Computed values

Ni2TiO4 (Fd-3m) | r2SCAN, Reuss's bound at 300 K | Reuss bulk modulus K_R at 300 K (r2SCAN) 192.5 GPa
C15 ScAl2 (Fd-3m) | r2SCAN+rVV10 | volume 18 Å3/atom
NiSr₄Zn₃ (No. 25) | DFT-PBEsol | G 13 GPa | Young's modulus E 34 GPa
Cs4MgCl6 (R-3c) | DFT-r2SCAN | formation energy per atom -2.3 eV per atom